Relaxed structures from a DFT study of the etch step *NH + HI(g) → I (on 1 Ga) + *NH-H (HI splitting its H-I bond) on GaN(10-10), with one OH on each top Ga and one H on each top N

They can include metastable forms, forms that only their symmetry keeps from distorting, and reference structures, such as a clean host or a free molecule. Many lattices were held, and may come from another functional. Learned potentials proposed many of the starting structures, and made any amorphous part.

A slab (48 Ga, 25 H, 1 I, 48 N and 12 O atoms), relaxed in r2SCAN+rVV10 with the first 66 atoms held:
134
Lattice="10.8451 0 0 -4.9375 9.0948 0 0 0 27.5" pbc="T T F"
H 3.904 1.335 6
H 6.695 2.85 6.001
H -1.358 4.366 6.001
H 1.434 5.881 6
H 4.227 7.397 6
H -3.826 8.913 6
O 1.875 0.175 6.474
O 4.667 1.692 6.474
O 7.458 3.207 6.474
O -0.595 4.723 6.474
O 2.197 6.238 6.474
O 4.99 7.754 6.474
H 8.355 1.286 7.27
H 0.302 2.801 7.27
H 3.094 4.317 7.27
H 5.886 5.833 7.27
H -2.167 7.349 7.27
H 0.626 8.865 7.27
Ga 1.416 0.73 8.147
Ga 4.208 2.245 8.147
Ga 7 3.761 8.147
Ga -1.053 5.277 8.147
Ga 1.739 6.793 8.147
Ga 4.531 8.308 8.147
N 8.535 0.926 8.213
N 0.482 2.442 8.213
N 3.275 3.957 8.213
N 6.067 5.473 8.213
N -1.986 6.989 8.213
N 0.806 8.505 8.213
Ga 6.812 0.773 9.089
N 3.098 0.956 9.089
Ga -1.241 2.288 9.089
N 5.89 2.471 9.089
Ga 1.551 3.804 9.089
N -2.163 3.987 9.089
Ga 4.343 5.32 9.089
N 0.629 5.503 9.089
Ga -3.71 6.836 9.089
N 3.421 7.019 9.089
Ga -0.918 8.352 9.089
N -4.632 8.535 9.089
Ga 0.002 0.001 10.917
N 7.124 0.199 10.915
Ga 2.794 1.516 10.917
N -0.929 1.715 10.915
Ga 5.586 3.032 10.918
N 1.863 3.231 10.915
Ga -2.467 4.548 10.918
N 4.656 4.747 10.915
Ga 0.325 6.064 10.917
N -3.397 6.262 10.915
Ga 3.117 7.58 10.917
N -0.605 7.778 10.915
Ga 5.424 0.001 11.837
N 1.702 0.199 11.839
Ga 8.216 1.518 11.838
N 4.494 1.715 11.839
Ga 0.163 3.033 11.837
N 7.285 3.231 11.841
Ga 2.955 4.549 11.837
N -0.767 4.746 11.839
Ga 5.747 6.064 11.838
N 2.025 6.262 11.839
Ga -2.306 7.58 11.837
N 4.817 7.778 11.839
Ga 1.4 0.753 13.677
N 8.518 0.94 13.658
Ga 4.193 2.275 13.668
N 0.468 2.47 13.664
Ga 6.964 3.796 13.665
N 3.273 3.992 13.657
Ga -1.071 5.315 13.672
N 6.072 5.528 13.7
Ga 1.719 6.838 13.67
N -2.003 7.024 13.693
Ga 4.521 8.325 13.675
N 0.77 8.537 13.685
Ga 6.819 0.752 14.592
N 3.101 0.954 14.591
Ga 9.598 2.271 14.56
N 5.89 2.47 14.596
Ga 1.561 3.817 14.557
N 8.666 3.984 14.563
Ga 4.357 5.312 14.593
N 0.63 5.526 14.582
N 3.42 7.02 14.6
N -4.618 8.518 14.613
Ga -3.66 6.821 14.68
Ga -0.924 8.329 14.652
Ga 10.785 0.006 16.406
N 7.126 0.188 16.414
Ga 2.824 1.591 16.381
N 9.88 1.699 16.376
Ga 5.57 3.048 16.424
N 1.883 3.265 16.363
Ga 8.347 4.493 16.392
N 4.664 4.752 16.411
Ga 0.338 6.072 16.43
Ga 3.112 7.586 16.433
N -0.641 7.78 16.504
N -3.335 6.248 16.583
Ga 0.179 2.997 17.239
N -0.755 4.646 17.155
N 4.512 1.683 17.299
N 7.287 3.174 17.309
N 2.049 6.232 17.31
N 4.84 7.729 17.318
N 1.539 0.54 17.357
Ga 8.224 1.475 17.361
Ga 2.974 4.521 17.36
Ga 5.755 6.01 17.434
Ga 0.517 9.068 17.401
Ga -1.983 7.06 17.793
H -3.019 8.885 17.927
H 1.184 1.146 18.143
H 4.289 2.035 18.238
H 7.075 3.535 18.247
H -0.79 4.898 18.155
H 1.826 6.563 18.256
H 4.648 8.104 18.256
O 8.507 0.782 19.028
O 0.355 2.426 18.977
O 3.101 3.753 19.009
O 5.737 5.08 19.016
O -0.71 6.38 18.961
O 0.918 8.574 19.108
H 1.076 2.886 19.435
H 1.707 9.037 19.433
H 9.215 1.247 19.496
H 3.856 4.145 19.475
H -0.347 7.092 19.514
H 6.152 5.581 19.732
I -3.33 7.83 20.06
